First-principles data

Compound, Space group, Case, Functional, "Seebeck coefficient (1e+18 cm⁻³ doping, 900 K) [μV K⁻¹]", "Seebeck coefficient (1e+19 cm⁻³ doping, 900 K) [μV K⁻¹]", "Seebeck coefficient (1e+20 cm⁻³ doping, 900 K) [μV K⁻¹]", "Seebeck coefficient (1e+21 cm⁻³ doping, 900 K) [μV K⁻¹]"
YCuSnS3, P21/m, holes, r²SCAN+SOC, 725, 528, 335, 164
GaY3O6, "Cmc2_1, #36", valence-band holes, HSE06+SOC, 767, 569, 371, 178